First-principles data

Crystal  Symmetry  System  Theory  Result
Cs7Ca2H11  C2/m  (110) surface  r2SCAN+rVV10  surface energy 0.2 J m⁻²
tetragonal SrAgTeF  P4/nmm  -  a fit to the RPA's screening (on r2SCAN's bands)  range-separation parameter 1.28 Å⁻¹
Sc2CO  Fd-3m  -  r2SCAN  mean atomic volume 12 Å³ per atom
tetragonal Ca122 (CaFe2As2)  I4/mmm  (105) surface plane  r2SCAN  surface energy 0.7 J m⁻²
CdAl4As2Se4  C222  Be on Al's site  r2SCAN+rVV10, against HSE06's band edges  donor CTL below the CB minimum 2.33 eV; depth of the impurity acceptor level above the top of the valence band 0.48 eV; depth ΔE of the deepest defect level from the closer of E_c and E_v 0.48 eV
monoclinic ZnHfTa2O8  C2/c  -  HSE06  theoretical min. direct gap 5.88 eV; ρ_calc 8.75 g cm⁻³; ΔE vs. competing phases -5 meV/atom
NaRh2H7  Cmmm  (110) surface  r2SCAN  surface energy 0.7 J m⁻²
tetragonal Zr2AgH3 (103) surface  P4/nmm  -  r2SCAN  work function Φ 4.0 eV